DFT results

## Al1 Bi2 Ga1 O6 (Cm, monoclinic)
HSE06 results
calculated smallest valence-to-conduction band separation at the same k-point: 3.84 eV

## Co2 Cu1 (P-3m1, trigonal)
r2SCAN results
remark: the magnetic order is undecided
maximum magnetic moment on an individual atom: 1.94 μB
magnetic polarization J: 0.00 T
magnitude of the spin polarisation P at the Fermi energy: 0.0 %
energy advantage of parallel spin alignment over the best alternative arrangement: -2 meV per magnetic atom

## O6 Pb1 Ra2 Ti1 (Fm-3m, cubic)
r2SCANh results
calculated smallest valence-to-conduction band separation at the same k-point: 2.58 eV
crystal density: 9.21 g/cc
energy relative to the most stable decomposition products: 0 meV/atom

## manganese arsenide (Pnma, orthorhombic)
PBE results
formation energy: -0.24 eV atom⁻¹
experiment: MnAs (kaneite, P63/mmc): formation enthalpy = -57.3 kJ/mol, or -0.297 eV/atom (single crystal, 298.15 K)

## Al1 Ca2 Nb1 O6 (P2_1/c, monoclinic)
HSE06 results
volume per atom: 11.0 Å³/atom

## TiAl3-type Pd3In (I4/mmm)
the RPA on formation and cohesion (on PBEsol's orbitals) results
RPA cohesive energy: 3.75 eV atom⁻¹

## CsFePdF6 (Imma)
r2SCAN+U results
crystal density: 4.49 g/cc
energy relative to the most stable decomposition products: -5 meV/atom
experiment: CsFePdF6 (cubic, Fd-3m): density = 4.51 g/cm³ (X-ray)

## Gd1 Mg9 (R-3m, rhombohedral)
PBE results
net magnetic moment μ: 0.00 μ_B/atom

## Al1 Bi1 O3 (R3m, rhombohedral)
r2SCAN results
net magnetic moment μ: 0.00 μ_B/atom

## Nowotny–Juza LiCdAs
r2SCAN results
crystal density: 5.22 g/cc
energy relative to the most stable decomposition products: -73 meV/atom
atomization energy per atom: 2.43 eV atom⁻¹

## β-beryllium oxide
HSE06 results
formation energy: -2.85 eV atom⁻¹
experiment: BeO (P63mc): formation enthalpy = -143.1 kcal/mol, or -3.103 eV/atom (298 K)

## ferric vanadate (I4_1md, tetragonal), transition: Néel
r2SCAN fit to orders results
Curie-Weiss temperature from energy mapping: -654 K
magnon bandwidth from energy mapping: 46 meV
magnon velocity vm by energy-mapping analysis: 12.3 km/s